At the r²SCAN+DMFT at 600 K with no U on the anions, paramagnetic, at long wavelengths level, lithium chromium titanium oxide (P4_322, #95) (double counting: following, bands: r2scan, kelvin: 600, wavelength: 633) shows a long-wavelength index of refraction from dynamical mean-field theory of 2.131.
According to DFT (PBEsol), Mg3PtAl3Ge2 (P-62m) has a ΔE_f of -0.47 eV/atom.